We ran PBEsol+D3 on the (0001) surface of trigonal Te [P3121] (10.0 Å film) (remark: doubtful: it includes the strain energy of another functional's geometry) and found that its surface formation energy is 0.76 J/m².

We ran PBE on the (11-20) facet of trigonal CSi3 [No. 156] (3.4 Å film) and found that its surface formation energy is 0.55 J/m².

We ran MACE-MPA-0 (machine-learned potential) on the (001) surface of FeCrSi2 [P21] (4.5 Å film) and found that its surface formation energy is 1.94 J/m².

We ran SevenNet-l3i5 (machine-learned potential) on the (100) surface of In3Ga2AlP6 [C2] (6.0 Å film) and found that its surface formation energy is 0.66 J/m².